Simulation summary

vdW-DF3-opt1 run on (100) LaRhPtAl₂ surface [P4/nmm, No. 129], 8.7 Å thick layer finished: density of states within about 0.2 eV of the Fermi level = 0.721 states/eV per atom
N12 run on SrAu₂Al₂ [P4/nmm, No. 129] finished: density of states within about 0.2 eV of the Fermi level = 0.438 states/eV per atom
BEEF-vdW run on (11-20) ordered Hf₀.₅Ti₁.₅BiP surface [P3m1, No. 156], 9.2 Å thick layer finished: density of states within about 0.2 eV of the Fermi level = 0.598 states/eV per atom
BEEF-vdW run on (101) Ag₃Te₂ surface [P-42₁m, No. 113], 8.3 Å thick layer finished: density of states within about 0.2 eV of the Fermi level = 0.585 states/eV per atom
DFT-PBEsol run on (11-20) Ni₂AgCuIn₂ surface [P3m1, No. 156], 8.7 Å thick layer finished: density of states within about 0.2 eV of the Fermi level = 0.582 states/eV per atom
DFT-HSE06 run on Fe2CoNi [R3m], (11-20) surface, 3.7 Å film finished: density of states within about 0.2 eV of the Fermi level = 0.153 states/eV per atom, spin polarisation near the Fermi level = 27.56 %, largest spin moment on one atom = 3.271 μB
DFT-PBEsol run on LaY₄Au₅, (110) slab, film thickness ~10 Å (remark: doubtful) finished: density of states within about 0.2 eV of the Fermi level = 0.897 states/eV per atom
DFT-PBEsol run on BaRh2In5, (010) film, about 8 Å thick (on the ordered crystal's own axes) finished: density of states within about 0.2 eV of the Fermi level = 0.627 states/eV per atom
r2SCAN+SOC run on (101) Nb₈Ru surface [I4/mmm, No. 139], 9.2 Å thick layer finished: density of states within about 0.2 eV of the Fermi level = 0.968 states/eV per atom
DFT-r2SCAN run on ZrTe2 [C2/m] finished: density of states within about 0.2 eV of the Fermi level = 0.290 states/eV per atom
DFT-r2SCAN run on (110) RuIr₃ surface [P4/mmm, No. 123], 7.6 Å thick layer finished: density of states within about 0.2 eV of the Fermi level = 1.378 states/eV per atom
DFT-PBEsol run on (100) CaLaZn surface [I4mm, No. 107], 7.2 Å thick layer finished: density of states within about 0.2 eV of the Fermi level = 1.216 states/eV per atom
r2SCAN+SOC run on (010) Sc₃SiTe₂ surface [C2/m, No. 12], 12.0 Å thick layer finished: density of states within about 0.2 eV of the Fermi level = 0.590 states/eV per atom
DFT-HSE06 run on Nb₄W₃Mo₄, (110) slab, about 9 Å thick, orientation given in the ordered crystal's axes, with tantalum in place of the outermost tungsten finished: density of states within about 0.2 eV of the Fermi level = 0.609 states/eV per atom
DFT-r2SCAN run on (11-20) Be₂Hf surface [P6/mmm, No. 191], 7.5 Å thick layer finished: density of states within about 0.2 eV of the Fermi level = 0.902 states/eV per atom
DFT-PBEsol run on Y₅RuCu₄ [P4/mmm, No. 123] finished: density of states within about 0.2 eV of the Fermi level = 0.633 states/eV per atom